First-principles data

Q: What does BEEF-vdW give for Pt2RhRu (#123)?
A: The E_f is 0.1 eV/atom.

Task: estimate the PBEsol result for Pb3S2Se (Cmcm) (remark: doubtful).
Answer: one-third of the trace of the high-frequency dielectric tensor 10.86 and n_∞ (orientational average) 3.296

Q: What does MS2 give for IrNbZn (#189)?
A: The DOS within ~0.2 eV of E_F is 0.798 states/eV per atom.

Task: estimate the r2SCAN result for C15 LaRh2.
Answer: E_f -0.7 eV/atom

Task: estimate the PBEsol result for C3Ge4Si3Sn2 (#1) (remark: doubtful: it relaxed to a cell whose proportions differ from the given one's by over 8%).
Answer: calculated E_gap 0.0 eV

Task: estimate the PET-OMAD-S (machine-learned potential) result for GaSc4InN6 (P3m1).
Answer: incompressibility 192 GPa

Task: estimate the PET-MAD-S 1.6+D3(BJ) (machine-learned potential) result for Rb2ZrCl6 (R-3) (+2.4% biaxial strain in the (11-20) plane) (remark: without LO-TO splitting).
Answer: highest phonon wavenumber at q = 0 (without LO–TO splitting) 328 1/cm

Q: What does HSE06 give for NiInSn (Ima2) (remark: without LO-TO splitting)?
A: The highest phonon wavenumber at q = 0 (without LO–TO splitting) is 193 1/cm.